With DFT-LDA, we obtain for the (001) surface of ZrTiSi (I4/mmm) (14.7 Å film) a work function φ of 3.55 eV.
Calculations on the (10-10) surface of Zr2VCo3 (P6_3/mmc) (film thickness 13.0 Å) with HSE06 hybrid DFT yield a work function φ of 3.48 eV.
With optB88-vdW, we obtain for a (100) film of TiMo2Al2 (about 10 Å thick (on the ordered crystal's own axes), with Ge for the outermost Al) a work function φ of 4.30 eV.
With HSE06 hybrid DFT, we obtain for the (001) surface of V3Cu2 (I4/mmm) (film thickness 20.6 Å) a work function φ of 4.51 eV.
Calculations on the (110) surface of CrRh (P4/mmm) (film thickness 5.5 Å) with v2-sregTM yield a work function φ of 4.68 eV.
Calculations on a (001) film of HfAg (about 13 Å thick, with Ti for the outermost Hf) with HSE06 hybrid DFT (remark: doubtful) yield a work function φ of 4.01 eV.
With HSE06 hybrid DFT, we obtain for the (11-20) surface of BaLa2Co (P-3m1) (film thickness 4.1 Å) a work function φ of 2.41 eV.
With DFT (PBEsol), we obtain for the (10-10) surface of CoAg (P-3m1) (film thickness 9.3 Å) a work function φ of 4.77 eV.
Calculations on the (001) surface of Ba2IrO4 (I4/mmm) (film thickness 13.2 Å) with TM yield a work function φ of 2.11 eV.
With rev-vdW-DF2, we obtain for the (10-10) surface of MgRh2 (P6_3/mmc) (film thickness 13.2 Å) a work function φ of 4.36 eV.
With r2SCAN meta-GGA, we obtain for the (101) surface of MgSc4Al5 (P4/mmm) (film thickness 6.2 Å) a work function φ of 3.80 eV.
Calculations on the (100) surface of MoRu2Ni (Imm2) (film thickness 8.1 Å) with HSE06 hybrid DFT yield a work function φ of 4.36 eV.
Calculations on the (001) surface of Pb8Te (I4/mmm) (film thickness 7.5 Å) with r²SCAN+SOC yield a work function φ of 3.93 eV.
Calculations on the (100) surface of TaRuCu2 (I4/mmm) (5.4 Å film) with r2SCAN meta-GGA yield a work function φ of 4.58 eV.
Calculations on the (0001) surface of K4PdAs2 (R-3m) (9.2 Å film) with HSE06 hybrid DFT yield a work function φ of 2.46 eV.
Calculations on a (100) film of Sc5HfN4 (film thickness ~13 Å, plane indexed on the ordered lattice, Bi replacing the outermost Sc atoms) with r2SCAN meta-GGA yield a work function φ of 3.85 eV.
Calculations on the (110) surface of CuSn2 (Fm-3m) (film thickness 11.3 Å) with BEEF-vdW yield a work function φ of 4.45 eV.
Calculations on the (110) surface of Zr2TaRh (P4/mmm) (film thickness 7.0 Å) with r²SCAN+rVV10 yield a work function φ of 4.18 eV.
Calculations on the (100) surface of YFeGe (I4/mmm) (8.0 Å film) with DFT-LDA yield a work function φ of 3.85 eV.
Calculations on the (110) surface of CrPd4 (I4/m) (film thickness 8.6 Å) with DFT (PBEsol) (remark: not the ground state) yield a work function φ of 4.81 eV.
Calculations on the (110) surface of Ca2Au3Al4Si2 (Cmmm) (film thickness 8.1 Å) with MS0 yield a work function φ of 4.11 eV.
With r2SCAN meta-GGA, we obtain for the (110) surface of Ag4Cu (Pmmm) (film thickness 4.5 Å) a work function φ of 4.59 eV.
Calculations on the (010) surface of Sc7Co2S2 (Imm2) (film thickness 20.3 Å) with HSE06 hybrid DFT yield a work function φ of 3.63 eV.
With r2SCAN meta-GGA, we obtain for the (010) surface of Sr3Al2Ge2 (Immm) (film thickness 4.8 Å) a work function φ of 2.61 eV.
Calculations on the (001) surface of MnGaSi (I4/mmm) (film thickness 9.2 Å) with DFT-LDA yield a work function φ of 3.81 eV.
With HSE06 hybrid DFT, we obtain for the (0001) surface of Sc4Rh2Ga (R-3m) (film thickness 7.3 Å) a work function φ of 2.87 eV.
With r2SCAN meta-GGA, we obtain for a (110) film of Ta2WCu (≈9 Å thick, Cu → Rh substitution at the outermost Cu sites) a work function φ of 4.76 eV.
With DFT (PBEsol), we obtain for a (110) film of Nb4VC5 (parent-cubic {321} orientation, with a thickness of about 9 Å) a work function φ of 3.63 eV.
With vdW-DF3-opt1, we obtain for the (100) surface of SrPd2GaSn (P4/nmm) (film thickness 9.2 Å) a work function φ of 3.88 eV.
With r2SCAN meta-GGA, we obtain for the (001) surface of Mo2C (Pnnm) (10.5 Å film) a work function φ of 4.39 eV. As measured, Mo2C (phase not stated) has a work function of 4.74 eV.
Calculations on Ga substituting for W in a sheet of WSeTe (25% Ga) with mTASK (remark: doubtful) yield a work function φ of 5.12 eV.
With DFT (PBEsol), we obtain for the (0001) surface of Ag3Zn3Al (P63/m) (4.4 Å film) a work function φ of 4.41 eV.